compound & space group & system & method & remark & result \\
\hline
beta-ZrSi & - & unit cell chosen so that c < a < b & RPBE + Boltzmann transport with electron-phonon scattering & the same calculation in r2SCAN missed its lab check on Hall coefficients for a constant mean free path & ordinary Hall coefficient R0 at 295 K in a weak field parallel to a (negative for electron-like carriers) -11.0 ×10⁻¹⁰ m³/C; ordinary RH (B ∥ b, B → 0, 295 K) 2.11 ×10⁻¹⁰ m³/C; low-field ordinary Hall coefficient RH at 295 K for B ∥ c -19.1 ×10⁻¹⁰ m³/C; ordinary RH at 295 K (low-field limit, directional average, negative if electron-like) -9.30 ×10⁻¹⁰ m³/C; phonon-limited μH at 295 K (from directional averages) 68 cm² V⁻¹ s⁻¹ \\
Sc5Ge3 & P63/mcm, hexagonal & geometry optimized at the r²SCAN level & r2SCAN + Boltzmann transport with a constant relaxation time & this method missed its lab check on Hall coefficients for a constant mean free path & ordinary Hall coefficient R0 at 295 K in a weak field parallel to a (negative for electron-like carriers) -4.82 ×10⁻¹⁰ m³/C; low-field ordinary Hall coefficient RH at 295 K for B ∥ c -1.29 ×10⁻¹⁰ m³/C; ordinary RH at 295 K (low-field limit, directional average, negative if electron-like) -3.65 ×10⁻¹⁰ m³/C \\
MoCo2B4 & Immm & r2SCAN structure, axes a < b < c & HSE06 + Boltzmann transport with a constant mean free path & the same calculation in r2SCAN missed its lab check; a component's sign depends on the scattering that is assumed & ordinary Hall coefficient R0 at 295 K in a weak field parallel to a (negative for electron-like carriers) -1.23 ×10⁻¹⁰ m³/C; ordinary RH (B ∥ b, B → 0, 295 K) -2.33 ×10⁻¹⁰ m³/C; low-field ordinary Hall coefficient RH at 295 K for B ∥ c -0.986 ×10⁻¹⁰ m³/C; ordinary RH at 295 K (low-field limit, directional average, negative if electron-like) -1.51 ×10⁻¹⁰ m³/C \\
Sr2GeN2 & Cmce, orthorhombic & structure optimized with r2SCAN, axes chosen so that c > b > a & r2SCAN + spin-orbit coupling + Boltzmann transport with a constant relaxation time & the same calculation in r2SCAN missed its lab check on Hall coefficients for a constant mean free path; its Fermi surface is small, so slight doping could change this greatly; the mean Hall coefficient's sign depends on the scattering that is assumed; so anisotropic that a polycrystal's value can lie far from the mean & ordinary Hall coefficient R0 at 295 K in a weak field parallel to a (negative for electron-like carriers) 269 ×10⁻¹⁰ m³/C; ordinary RH (B ∥ b, B → 0, 295 K) 32.5 ×10⁻¹⁰ m³/C; low-field ordinary Hall coefficient RH at 295 K for B ∥ c -131 ×10⁻¹⁰ m³/C; ordinary RH at 295 K (low-field limit, directional average, negative if electron-like) 56.8 ×10⁻¹⁰ m³/C \\
Be12Co & I4/mmm, tetragonal & geometry optimized at the r²SCAN level & HSE06 + Boltzmann transport with a constant mean free path & the same calculation in r2SCAN missed its lab check & ordinary Hall coefficient R0 at 295 K in a weak field parallel to a (negative for electron-like carriers) 5.27 ×10⁻¹⁰ m³/C; low-field ordinary Hall coefficient RH at 295 K for B ∥ c -5.02 ×10⁻¹⁰ m³/C; ordinary RH at 295 K (low-field limit, directional average, negative if electron-like) 1.84 ×10⁻¹⁰ m³/C \\
Ga2PtLi & Fm-3m, cubic & geometry optimized at the r²SCAN level & HSE06 + Boltzmann transport with a constant relaxation time & the same calculation in r2SCAN missed its lab check on Hall coefficients for a constant mean free path & ordinary Hall coefficient R0 in the weak-field limit at 295 K (negative for electron-like carriers) 1.36 ×10⁻¹⁰ m³/C \\
HfRhSn & P-62c & r2SCAN structure & r2SCAN + spin-orbit coupling + Boltzmann transport with a constant relaxation time & the same calculation in r2SCAN missed its lab check on Hall coefficients for a constant mean free path; so anisotropic that a polycrystal's value can lie far from the mean & ordinary Hall coefficient R0 at 295 K in a weak field parallel to a (negative for electron-like carriers) -6.86 ×10⁻¹⁰ m³/C; low-field ordinary Hall coefficient RH at 295 K for B ∥ c -11.8 ×10⁻¹⁰ m³/C; ordinary RH at 295 K (low-field limit, directional average, negative if electron-like) -8.49 ×10⁻¹⁰ m³/C \\
BaMg2Si2 & I4/mmm & r2SCAN structure & LAK + Boltzmann transport with a constant mean free path & the same calculation in r2SCAN missed its lab check & ordinary Hall coefficient R0 at 295 K in a weak field parallel to a (negative for electron-like carriers) 56.9 ×10⁻¹⁰ m³/C; low-field ordinary Hall coefficient RH at 295 K for B ∥ c -20.5 ×10⁻¹⁰ m³/C; ordinary RH at 295 K (low-field limit, directional average, negative if electron-like) 31.1 ×10⁻¹⁰ m³/C \\
Au5Ba & P6/mmm, hexagonal & geometry optimized at the r²SCAN level & r2SCAN + spin-orbit coupling + Boltzmann transport with a constant mean free path & the same calculation in r2SCAN missed its lab check; a component's sign depends on the scattering that is assumed; so anisotropic that a polycrystal's value can lie far from the mean & ordinary Hall coefficient R0 at 295 K in a weak field parallel to a (negative for electron-like carriers) -1.09 ×10⁻¹⁰ m³/C; low-field ordinary Hall coefficient RH at 295 K for B ∥ c -4.09 ×10⁻¹⁰ m³/C; ordinary RH at 295 K (low-field limit, directional average, negative if electron-like) -2.09 ×10⁻¹⁰ m³/C \\
PdSbTe & P213, cubic & geometry optimized at the r²SCAN level & r2SCAN + Boltzmann transport with a constant relaxation time & this method missed its lab check on Hall coefficients for a constant mean free path; the mean Hall coefficient's sign depends on the scattering that is assumed & ordinary Hall coefficient R0 in the weak-field limit at 295 K (negative for electron-like carriers) -2.28 ×10⁻¹⁰ m³/C \\
YCBr & C2/m, monoclinic & r²SCAN geometry, b < a < c setting & LAK + Boltzmann transport with a constant mean free path & the same calculation in r2SCAN missed its lab check; without dispersion, so weakly bound layers or chains may lie too far apart; so anisotropic that a polycrystal's value can lie far from the mean; numerically unsure, as it hardly conducts in one direction & ordinary RH at 295 K (low-field limit, directional average, negative if electron-like) -5.51 ×10⁻¹⁰ m³/C \\
PdScSi & Pnma, orthorhombic & r²SCAN geometry, b < a < c setting & PBEsol + Boltzmann transport with a constant relaxation time & the same calculation in r2SCAN missed its lab check on Hall coefficients for a constant mean free path; so anisotropic that a polycrystal's value can lie far from the mean & ordinary Hall coefficient R0 at 295 K in a weak field parallel to a (negative for electron-like carriers) 4.89 ×10⁻¹⁰ m³/C; ordinary RH (B ∥ b, B → 0, 295 K) 2.60 ×10⁻¹⁰ m³/C; low-field ordinary Hall coefficient RH at 295 K for B ∥ c 4.41 ×10⁻¹⁰ m³/C; ordinary RH at 295 K (low-field limit, directional average, negative if electron-like) 3.97 ×10⁻¹⁰ m³/C \\
B11 AgZr & P4/nmm, tetragonal & geometry optimized at the r²SCAN level & PBEsol + Boltzmann transport with a constant mean free path & the same calculation in r2SCAN missed its lab check; a component's sign depends on the scattering that is assumed & ordinary Hall coefficient R0 at 295 K in a weak field parallel to a (negative for electron-like carriers) 1.62 ×10⁻¹⁰ m³/C; low-field ordinary Hall coefficient RH at 295 K for B ∥ c -0.652 ×10⁻¹⁰ m³/C; ordinary RH at 295 K (low-field limit, directional average, negative if electron-like) 0.864 ×10⁻¹⁰ m³/C \\
ZnPdSc & Cmcm, orthorhombic & r²SCAN geometry, a < c < b setting & r2SCAN + Boltzmann transport with a constant relaxation time & this method missed its lab check on Hall coefficients for a constant mean free path; the mean Hall coefficient's sign depends on the scattering that is assumed & ordinary Hall coefficient R0 at 295 K in a weak field parallel to a (negative for electron-like carriers) 0.008 ×10⁻¹⁰ m³/C; ordinary RH (B ∥ b, B → 0, 295 K) -0.257 ×10⁻¹⁰ m³/C; low-field ordinary Hall coefficient RH at 295 K for B ∥ c -0.626 ×10⁻¹⁰ m³/C; ordinary RH at 295 K (low-field limit, directional average, negative if electron-like) -0.292 ×10⁻¹⁰ m³/C \\
RuYB2 & Pnma, orthorhombic & r²SCAN geometry, b < a < c setting & LAK + Boltzmann transport with a constant mean free path & the same calculation in r2SCAN missed its lab check & ordinary Hall coefficient R0 at 295 K in a weak field parallel to a (negative for electron-like carriers) 2.88 ×10⁻¹⁰ m³/C; ordinary RH (B ∥ b, B → 0, 295 K) 6.59 ×10⁻¹⁰ m³/C; low-field ordinary Hall coefficient RH at 295 K for B ∥ c 4.05 ×10⁻¹⁰ m³/C; ordinary RH at 295 K (low-field limit, directional average, negative if electron-like) 4.51 ×10⁻¹⁰ m³/C \\
Ni4LuB & P6/mmm, hexagonal & geometry optimized at the r²SCAN level & LAK + Boltzmann transport with a constant mean free path & the same calculation in r2SCAN missed its lab check; a component's sign depends on the scattering that is assumed; so anisotropic that a polycrystal's value can lie far from the mean & ordinary Hall coefficient R0 at 295 K in a weak field parallel to a (negative for electron-like carriers) -0.307 ×10⁻¹⁰ m³/C; low-field ordinary Hall coefficient RH at 295 K for B ∥ c 1.55 ×10⁻¹⁰ m³/C; ordinary RH at 295 K (low-field limit, directional average, negative if electron-like) 0.313 ×10⁻¹⁰ m³/C \\
TlHg3 & Pm-3m, cubic & geometry optimized at the r²SCAN level & HSE06 + Boltzmann transport with a constant mean free path & the same calculation in r2SCAN missed its lab check & ordinary Hall coefficient R0 in the weak-field limit at 295 K (negative for electron-like carriers) -6.07 ×10⁻¹⁰ m³/C \\
ZnLi2Ge & P63/mmc, hexagonal & geometry optimized at the r²SCAN level & LAK + Boltzmann transport with a constant relaxation time & the same calculation in r2SCAN missed its lab check on Hall coefficients for a constant mean free path; so anisotropic that a polycrystal's value can lie far from the mean & ordinary Hall coefficient R0 at 295 K in a weak field parallel to a (negative for electron-like carriers) -32.5 ×10⁻¹⁰ m³/C; low-field ordinary Hall coefficient RH at 295 K for B ∥ c 15.2 ×10⁻¹⁰ m³/C; ordinary RH at 295 K (low-field limit, directional average, negative if electron-like) -16.6 ×10⁻¹⁰ m³/C \\
InCd3 & Pm-3m, cubic & - & PBEsol + Boltzmann transport with electron-phonon scattering & the same calculation in r2SCAN missed its lab check on Hall coefficients for a constant mean free path; the lattice has imaginary phonons at 295 K in one or more functionals; may not be converged & ordinary Hall coefficient R0 in the weak-field limit at 295 K (negative for electron-like carriers) -0.073 ×10⁻¹⁰ m³/C; phonon-limited Hall mobility μH at 295 K 0.92 cm² V⁻¹ s⁻¹ \\
Ru3LaSi2 & P6/mmm, hexagonal & geometry optimized at the r²SCAN level & PBEsol + Boltzmann transport with a constant relaxation time & the same calculation in r2SCAN missed its lab check on Hall coefficients for a constant mean free path; the mean Hall coefficient's sign depends on the scattering that is assumed; so anisotropic that a polycrystal's value can lie far from the mean & ordinary Hall coefficient R0 at 295 K in a weak field parallel to a (negative for electron-like carriers) 7.43 ×10⁻¹⁰ m³/C; low-field ordinary Hall coefficient RH at 295 K for B ∥ c -0.551 ×10⁻¹⁰ m³/C; ordinary RH at 295 K (low-field limit, directional average, negative if electron-like) 4.77 ×10⁻¹⁰ m³/C \\
Ta5Ge3 & I4/mcm, tetragonal & geometry optimized at the r²SCAN level & LAK + Boltzmann transport with a constant relaxation time & the same calculation in r2SCAN missed its lab check on Hall coefficients for a constant mean free path; the mean Hall coefficient's sign depends on the scattering that is assumed & ordinary Hall coefficient R0 at 295 K in a weak field parallel to a (negative for electron-like carriers) -6.51 ×10⁻¹⁰ m³/C; low-field ordinary Hall coefficient RH at 295 K for B ∥ c 18.9 ×10⁻¹⁰ m³/C; ordinary RH at 295 K (low-field limit, directional average, negative if electron-like) 1.95 ×10⁻¹⁰ m³/C \\
CuNiSb2 & P-3m1, trigonal & - & RPBE + Boltzmann transport with electron-phonon scattering & the same calculation in r2SCAN missed its lab check on Hall coefficients for a constant mean free path & ordinary Hall coefficient R0 at 295 K in a weak field parallel to a (negative for electron-like carriers) -0.300 ×10⁻¹⁰ m³/C; low-field ordinary Hall coefficient RH at 295 K for B ∥ c -0.282 ×10⁻¹⁰ m³/C; ordinary RH at 295 K (low-field limit, directional average, negative if electron-like) -0.294 ×10⁻¹⁰ m³/C; phonon-limited μH at 295 K (from directional averages) 2.7 cm² V⁻¹ s⁻¹ \\
AlTi2C MAX phase & P63/mmc, hexagonal & geometry optimized at the r²SCAN level & r2SCAN + Boltzmann transport with a constant relaxation time & this method missed its lab check on Hall coefficients for a constant mean free path; so anisotropic that a polycrystal's value can lie far from the mean & ordinary Hall coefficient R0 at 295 K in a weak field parallel to a (negative for electron-like carriers) -6.62 ×10⁻¹⁰ m³/C; low-field ordinary Hall coefficient RH at 295 K for B ∥ c 1.10 ×10⁻¹⁰ m³/C; ordinary RH at 295 K (low-field limit, directional average, negative if electron-like) -4.04 ×10⁻¹⁰ m³/C \\
Ga4Ti2Zr & I4/mmm, tetragonal & geometry optimized at the r²SCAN level & r2SCAN + Boltzmann transport with a constant mean free path & this method missed its lab check; so anisotropic that a polycrystal's value can lie far from the mean & ordinary Hall coefficient R0 at 295 K in a weak field parallel to a (negative for electron-like carriers) 3.07 ×10⁻¹⁰ m³/C; low-field ordinary Hall coefficient RH at 295 K for B ∥ c 1.42 ×10⁻¹⁰ m³/C; ordinary RH at 295 K (low-field limit, directional average, negative if electron-like) 2.52 ×10⁻¹⁰ m³/C \\